Task: estimate the r²SCAN+rVV10 result for PtTe (space group P6_3/mmc, hexagonal).
Answer: elastic shear modulus 15 GPa and Young's modulus E 44 GPa

Task: estimate the r2SCAN result for Ni4TiHf3Ge4 (space group I-42m, tetragonal).
Answer: formation energy from the elements -0.78 eV per atom

Q: What does full matrix elements in PBEsol, on HSE06's bands give for ordered W0.5Mo0.5S2 (space group P-6m2, hexagonal) (carriers: holes)?
A: The full-matrix-element hole mobility is 840 cm²/Vs.

Task: estimate the HSE06 result for K3AgAl4O8 (space group P212121).
Answer: computed energy band gap 4.37 eV

Task: estimate the r²SCAN+rVV10 result for NdO2H (space group P2_1, monoclinic).
Answer: elastic shear modulus 45 GPa and Young's modulus E 117 GPa

Task: estimate the DD-RSH-CAM with spin-orbit coupling result for HfOSe (space group P2_13, cubic).
Answer: computed energy band gap 3.37 eV

Q: What does r2SCAN give for a (101)-oriented surface of PdBe2O3 (space group P4_2/mmc, tetragonal)?
A: The surface energy per unit area is 1.29 J m⁻².

Q: What does r2SCAN give for In3SbTe2 (space group Immm)?
A: The ρ is 6.79 g/cm³, the energy relative to competing phases is 86 meV atom⁻¹, the E_coh is 2.69 eV per atom and the D(E_F) is 0.28 per eV per atom.

Task: estimate the r2SCAN result for a (112)-oriented surface of Au3GdO6 (space group I4_1/a, tetragonal) (remark: may be polar).
Answer: surface energy per unit area 1.24 J m⁻²

Q: What does r²SCAN+rVV10 give for a (102)-oriented surface of SbTe4 (space group P2_1/m, monoclinic)?
A: The surface energy per unit area is 0.27 J m⁻².

Task: estimate the r2SCAN result for MnSc2N2 (space group I4/mmm) (remark: the magnetic order is undecided).
Answer: largest site-resolved magnetic moment 2.94 Bohr magnetons, magnetization 0.00 T, magnitude of the spin polarisation of the Fermi-level density of states 0.00 % and ferromagnetic stabilization energy relative to the lowest competing magnetic order -1.5 meV per magnetic atom

Q: What does r²SCAN+rVV10 give for a (0001)-oriented surface of Ca2O2Cl2 (space group P-3m1, trigonal)?
A: The surface energy per unit area is 0.09 J m⁻².

Task: estimate the r²SCAN+rVV10 result for KLiC2 (space group Pnma).
Answer: formation energy from the elements 0.02 eV per atom

Q: What does r2SCAN give for ScYTe2 (space group P-3m1, trigonal)?
A: The computed energy band gap is 0.00 eV.

Q: What does r²SCAN+rVV10 give for a (100)-oriented surface of Cs4Te2Se3S (space group Pm, monoclinic)?
A: The surface energy per unit area is 0.31 J m⁻².

Q: What does r²SCAN+rVV10 give for In2TeO5 (space group P-1, triclinic)?
A: The magnetic moment is 0.00 μB/atom.

Task: estimate the r2SCAN result for a (110)-oriented surface of ZnNiHoSi2 (space group I-4m2, tetragonal) (treated as non-magnetic).
Answer: surface energy per unit area 1.68 J m⁻²

Task: estimate the r2SCAN result for Ba3SrSc2Ta2O12 (space group P42/mcm).
Answer: formation energy from the elements -3.50 eV per atom

Q: What does r²SCAN+rVV10 give for Th3O4S (space group R-3m, rhombohedral)?
A: The ρ is 9.74 g/cm³, the energy relative to competing phases is 63 meV atom⁻¹ and the E_coh is 7.83 eV per atom.

Q: What does r²SCAN+U give for Mn2CoKO6 (space group C2/m, monoclinic)?
A: The bulk modulus is 71 GPa.

Task: estimate the PBEsol, with HSE06's band energies result for Al2MgSi4C6 (space group P-3m1, trigonal) (carriers: holes).
Answer: hole mobility μ_h along the most favorable axis, calculated with full matrix elements 17 cm²/Vs, basal-plane hole mobility (tetragonal, trigonal or hexagonal crystal) 17 cm²/Vs, hole mobility μ_h along the tetragonal, trigonal or hexagonal c axis 0.0 cm²/Vs, μ(m*_DOS/m_0)^(3/2) for holes 140 cm²/Vs, momentum scattering time of holes 18 fs and magnitude of the Seebeck coefficient at a hole concentration of 10¹⁸ cm⁻³ in that model 620 μV/K

Task: estimate the r²SCAN+D4 result for WAs2Te2 (space group R3m, rhombohedral).
Answer: mean atomic volume 25.9 A^3/atom

Q: What does G0W0 with spin-orbit coupling give for Ba2CsSiO4F (space group I4/mcm, tetragonal)?
A: The computed energy band gap is 7.03 eV.

Q: What does PBEsol give for Tb2Al (space group P63/mmc)?
A: The bulk modulus is 58 GPa.

Q: What does r²SCAN+D4 give for GeNbOI4F (space group C2, monoclinic)?
A: The mean atomic volume is 30.1 A^3/atom.

Task: estimate the r²SCAN+rVV10 result for Tl4Ge8S3 (space group R-3m, rhombohedral).
Answer: formation energy from the elements -0.20 eV per atom

Q: What does r2SCAN give for Y2Ge3 (space group Immm, orthorhombic)?
A: The mean atomic volume is 21.8 A^3/atom.

Task: estimate the optB86b-vdW result for CsNdCuTe3 (space group Cmc21) (remark: 4f moments left out).
Answer: magnetic moment 0.00 μB/atom

Task: estimate the r2SCAN result for the (210) surface of TaMo (space group Pm-3m).
Answer: surface energy per unit area 3.25 J m⁻²

Task: estimate the r2SCAN result for Al5Cd3Ac2 (space group P-4m2, tetragonal).
Answer: mean atomic volume 23.8 A^3/atom

Task: estimate the r²SCAN+rVV10 result for Cd4Ba9Sb8Te (space group Pbam, orthorhombic).
Answer: formation energy from the elements -1.14 eV per atom

Q: What does r2SCAN give for Fe4VTiSi2 (space group R-3m, rhombohedral) (treated as non-magnetic)?
A: The computed energy band gap is 0.00 eV.